{"compound": "zinc blende GaSb", "space_group": "F-43m, No. 216", "system": "Sb-site O, net spin 1 μB at charge 0 and 0 μB at charge -1, in a metastable form at charge -1", "method": "HISS", "remark": "one charge is never the lowest (negative U)", "mass-weighted lattice relaxation ΔQ between the 0 and -1 charge states [amu^½ Å]": 4.82, "peak atomic displacement for the 0/-1 charge-state pair [angstrom]": 0.49}
{"compound": "2H-WSe2", "system": "W-site Re, net spin 0 μB at charge +1 and 1 μB at charge 0", "method": "HSE06", "remark": "the carrier changes its orbital on the way; such barriers missed their lab check, and real ones can be far lower", "non-radiative electron-capture barrier by Marcus theory, starting from charge state +1 [eV]": 0.02, "classical hole capture barrier at charge 0 from the configuration coordinate diagram [eV]": 0.69, "non-radiative hole-capture barrier by Marcus theory, starting from charge state 0 [eV]": 0.75}
{"compound": "adsorbate-free anatase TiO2(001)", "system": "etch step CH3F(g) → CH3 (on 1 O) + F (on 1 Ti), with the surface's Ti-O parted (CH3F breaking its C-F bond), 1.28 nm² cell", "method": "r2SCAN+rVV10", "remark": "the saddle covers only a later part of the step; the surface is metastable, as it has a lower form", "r(F-C) at the TS, bond broken [angstrom]": 1.99, "minimum possible magnitude of the TS imaginary frequency [1/cm]": 572}
{"compound": "lone Co atom adsorbed on Al(111) with both in-plane lattice constants expanded by 3%", "method": "r2SCAN+rVV10", "remark": "the adatom is metastable, as it's lower once it enters or rearranges the surface; it's partly embedded in the top layer", "adatom–Al bond length (shortest) at the most stable site [angstrom]": 2.22, "z_ad − z_top(clean) at the lowest-energy site [angstrom]": 0.67, "absolute Hirshfeld spin moment of the adatom at its most stable site [μ_B]": 0.73}
{"compound": "α-Al2O3", "space_group": "R-3c, No. 167", "system": "La–vacancy complex (La_Al–Vac_O), net spin 1 μB at charge +3 and 0 μB at charge +2", "method": "HISS", "mass-weighted lattice relaxation ΔQ between the +3 and +2 charge states [amu^½ Å]": 1.74, "peak atomic displacement for the +3/+2 charge-state pair [angstrom]": 0.18}
{"compound": "Ge(001)-(2×1):H surface, apart from the reacting sites", "system": "reaction Si2H5* + H* → SiH2* + SiH4(g) (elimination from an adsorbed fragment; the group's SiH3 leaves with the other site's H, and its Si atom bonds to that site) at the two atoms of one dimer (Ge-Si2H5 and Ge-H), 2.56 nm² cell", "method": "transition-state theory on HSE06-D3(BJ)//r2SCAN+rVV10", "remark": "not checked against measurements; a lower path may exist; a spin crossing wasn't calculated", "common logarithm of the reaction rate constant over the barrier (s⁻¹) at T = 300 °C": -5.4, "common logarithm of the reaction rate constant over the barrier (s⁻¹) at T = 400 °C": -2.5, "common logarithm of the reaction rate constant over the barrier (s⁻¹) at T = 500 °C": -0.3}
{"compound": "Hf0.5Zr0.5O2:(Sr,Ta) in the polar Pca2₁ phase, on 6.25% and 12.5% of cation sites respectively", "system": "stress-free, one quasi-random Hf13Zr13Ta4Sr2O64 cell, uniform polarization reversal with the polar and spacer layers swapping roles", "method": "LDA", "remark": "not checked against measurements", "ΔE between final and initial polarization states, E_final − E_initial, with dopants kept on their original sites [meV per formula unit]": 5.4, "½ΔP on switching, c-axis component [μC cm⁻²]": 53.2}
{"compound": "single Co atom adsorbed on a pseudomorphic Rh bilayer on Cu(111)", "method": "RPBE", "remark": "the same calculation in r2SCAN+rVV10 missed its lab check on metal adatoms; probably depends on the cell's size; the added element's arrangement is assumed", "energy change on adsorbing an isolated atom on the surface (negative if bound) [eV]": -3.177}
{"compound": "α-quartz SiO2(10-10) with 7.6 vicinal silanols per nm², after adsorbing 4.6 HCl per nm²", "system": "1.31 nm² cell", "method": "r2SCAN+rVV10", "no. of broken back bonds (whole cell)": 0}
{"compound": "gaseous Ge(CH2tBu)Cl3", "system": "name: trichloro(neopentyl)germane", "method": "binary-encounter-Bethe (BEB) theory on G0W0 levels//ωB97X-D3(BJ)", "remark": "not checked against measurements", "electron energy at the ionization cross section maximum [eV]": 70}
{"compound": "tetragonal rutile SnO2", "system": "Ga–N complex (Ga_Sn–N_O), charge -1, spin 1/2, about C2v symmetry, nucleus: Sn with 5 O at 2.07 to 2.09 Å and 1 N at 2.11 Å, 2.11 Å from the atom with the most spin, mean of 2 alike", "method": "r2SCAN on HSE06 geometries", "spin density integrated over the atom's Voronoi cell [electrons]": -0.006}
{"compound": "reaction Ti(N(CH3)2)4(g) → Ti(s) + 4 HCN(g) + 2 H2(g) + 4 CH4(g)", "method": "RPBE//rev-vdW-DF2", "remark": "this method missed its lab check, putting depositions too far uphill", "electronic energy change of the reaction, ΔE [eV]": 5.07, "ΔG_rxn (200 °C, each gas at 1 bar) [eV]": -1.98, "ΔG_rxn (300 °C, each gas at 1 bar) [eV]": -3.24, "ΔG_rxn (400 °C, each gas at 1 bar) [eV]": -4.50}
{"compound": "the intermediate in the aqueous cleavage of the Ge-O bond of Ge(OH)3-OSiH3 (a cluster model of SiGe's oxide) by HF2⁻", "system": "2 further explicit waters, etchant at 1 mol/L, associative path; at this point: adduct", "method": "ωB97M-V/SMD//B3LYP-D4", "Wiberg bond order (WBO) of the germanium–oxygen bond to the leaving group": 0.68, "partial charge on the central Ge from IAO population analysis [e]": 1.76, "leaving O atom charge (IAO) [e]": -0.99, "WBI(Ge–F, new bond)": 0.45}
{"compound": "TS2 for NH3-assisted Si–Ge hydrolysis of Si(GeH3)3-GeH3 (SiGe cluster model) in water", "system": "3 further explicit waters, etchant at 1 mol/L, associative path; at this point: Si-Ge breaks", "method": "B3LYP-D4/C-PCM", "Si-Ge bond distance (bond to the leaving group) [angstrom]": 2.767, "magnitude of the imaginary frequency ν‡ [1/cm]": 98}
{"compound": "otherwise clean Si(001)(2×1)", "system": "reaction F* + H* → HF(g) (recombinative desorption) at neighbouring atoms of two dimers in one row (Si-F and Ge-H), 2.36 nm² cell", "method": "RPBE//r2SCAN+rVV10", "remark": "not checked against measurements; the reference surface relaxed to a lower form", "energy of the separated products relative to the initial state [eV]": 1.76, "E_adsorbed products − E_reactants, before desorption [eV]": 1.93, "gaseous product desorption energy [eV]": -0.17}
{"compound": "initially bare InP(110), after adsorbing 5.4 Br per nm²", "system": "removal of one surface atom as PBr3(g), 1.47 nm² cell", "method": "HSE06//r2SCAN+rVV10", "remark": "not checked against measurements; a rebuilt layer, which a real surface needn't reach; an upper bound", "removal energy of the most easily removed site found, with surface species providing any ligands [eV]": 3.73}